Computed values

Within transition-state theory on rev-vdW-DF2//r2SCAN+rVV10 (no better than guessing on published processes), the initial uptake of tetrakis(dimethylamido)hafnium after the inhibitor acetic acid (100 Pa; a full layer wherever it stays) on Cu(111) (clean) vs. a-SiO₂ (4.1 OH nm⁻²) (10 Pa precursor partial pressure) (remark: this method missed its lab check on sticking probabilities; first steps on ideal surfaces, not a film's selectivity; one patch of a glass that a learned potential made; the limits are for a further step that takes 1 s or no time; the slab has a lower form; this approach missed its lab check on selectivity; uptake on Cu(111) is rough; uptake on SiO2 is rough) is found to have a lower limit of log10 of the uptake rate on Cu(111) over that on SiO2 (150 °C) of -17.6 and a upper limit of log10 of the uptake rate on Cu(111) over that on SiO2 (150 °C) of -6.9.